* ordered Mg₀.₅Zn₀.₅O in R3̄m, rhombohedral, Vac_Mg[0], 64-atom cell, from the pure elements: PBEsol ΔEf 7.0 eV
* ordered Ni₂Ge₀.₂₅Si₀.₇₅ in Pm, monoclinic, Vac_Si[0] (site 3 of 3), 24-atom cell, from the pure elements: PBE (remark: doubtful: it includes the strain energy of another functional's geometry) ΔEf 1.8 eV